Computed values

Ni3In2Bi (P-6m2) was studied in LDA (remark: doubtful: it includes the strain energy of another functional's geometry), where its ΔEf equals -0.14 eV per atom.